DFT results

- NaLi2Zr3Rh3Sn3 (Imm2): HISS GH 76.99 GPa, Young's modulus (Voigt–Reuss–Hill average) 195.1 GPa, ω_max(Γ) of the simulation cell 410.4 cm⁻¹, mixing enthalpy with respect to F4̄3m LiZrRhSn and F4̄3m NaZrRhSn 5.630 meV per atom, isotropic Poisson ratio (VRH) 0.267, isotropic aggregate VP 5.491 km s⁻¹
- monoclinic Zr₄Nb₃VW₄ (P2/m): PET-OMAD-S (machine-learned potential) GH 43.47 GPa, Young's modulus (Voigt–Reuss–Hill average) 119.9 GPa, ω_max(Γ) of the simulation cell 303.2 cm⁻¹, mixing enthalpy with respect to Imma ZrNbW and Imma ZrVW 3.081 meV per atom, isotropic Poisson ratio (VRH) 0.380, isotropic aggregate VP 4.565 km s⁻¹
- rhombohedral Co₃NiGeSi₃ (R3): PET-OMat-S (machine-learned potential) GH 89.52 GPa, Young's modulus (Voigt–Reuss–Hill average) 232.2 GPa, elastic stiffness constant C11 319.5 GPa, elastic stiffness constant C12 128.3 GPa, elastic stiffness constant C13 126.9 GPa, elastic stiffness constant C33 310.6 GPa
- InGa2AlSb4 (P-42m): SevenNet-l3i5 (machine-learned potential) GH 16.65 GPa, Young's modulus (Voigt–Reuss–Hill average) 43.05 GPa, elastic stiffness constant C11 50.76 GPa, elastic stiffness constant C12 25.86 GPa, elastic stiffness constant C13 26.76 GPa, elastic stiffness constant C33 51.58 GPa
- tetragonal Zn₄SSe₂Te (I4̄2m): Stillinger-Weber (force field) GH 33.50 GPa, Young's modulus (Voigt–Reuss–Hill average) 87.62 GPa, elastic stiffness constant C11 109.3 GPa, elastic stiffness constant C12 55.89 GPa, elastic stiffness constant C13 60.21 GPa, elastic stiffness constant C33 113.5 GPa
- TiSiO4 (I-4m2): DFT (LDA) GH 25.71 GPa, Young's modulus (Voigt–Reuss–Hill average) 72.07 GPa, ω_max(Γ) of the simulation cell 1166 cm⁻¹, isotropic Poisson ratio (VRH) 0.401, isotropic aggregate VP 9.049 km s⁻¹, polycrystalline transverse sound velocity 3.673 km s⁻¹
- K2Mg3PbP4 (C222): DFT (PBEsol) GH 9.52 GPa, Young's modulus (Voigt–Reuss–Hill average) 25.28 GPa, isotropic Poisson ratio (VRH) 0.327, isotropic aggregate VP 3.448 km s⁻¹, polycrystalline transverse sound velocity 1.746 km s⁻¹
- hexagonal LiBa₂CuBi₂ (P6̄m2): PET-MAD-S 1.6+D3(BJ) (machine-learned potential) GH 21.88 GPa, Young's modulus (Voigt–Reuss–Hill average) 53.90 GPa, elastic stiffness constant C11 71.26 GPa, elastic stiffness constant C12 15.10 GPa, elastic stiffness constant C13 23.67 GPa, elastic stiffness constant C33 40.58 GPa
- CrSnO4 (P213): CHGNet 0.3.0 (machine-learned potential) GH 6.95 GPa, Young's modulus (Voigt–Reuss–Hill average) 19.20 GPa, elastic stiffness constant C11 43.35 GPa, elastic stiffness constant C12 19.00 GPa, elastic stiffness constant C44 4.68 GPa, isotropic Poisson ratio (VRH) 0.382
- tetragonal La₄SnSeS₂ (I4̄m2): PET-OMat-S (machine-learned potential) GH 32.40 GPa, Young's modulus (Voigt–Reuss–Hill average) 83.23 GPa, ω_max(Γ) of the simulation cell 245.2 cm⁻¹, mixing enthalpy with respect to I4/mmm La₄SnSe₃ and I4/mmm La₄SnS₃ 0.871 meV per atom, isotropic Poisson ratio (VRH) 0.284, isotropic aggregate VP 4.277 km s⁻¹
- rhombohedral Al₅P₂As₂Sb (R3m): MACE-MPA-0 (machine-learned potential) GH 33.93 GPa, Young's modulus (Voigt–Reuss–Hill average) 89.15 GPa, elastic stiffness constant C11 132.7 GPa, elastic stiffness constant C12 56.78 GPa, elastic stiffness constant C13 49.67 GPa, elastic stiffness constant C33 140.2 GPa
- rhombohedral Sc₃S₂ (R3̄m): SevenNet-l3i5 (machine-learned potential) GH 36.23 GPa, Young's modulus (Voigt–Reuss–Hill average) 96.39 GPa, elastic stiffness constant C11 139.3 GPa, elastic stiffness constant C12 55.85 GPa, elastic stiffness constant C13 79.48 GPa, elastic stiffness constant C33 151.8 GPa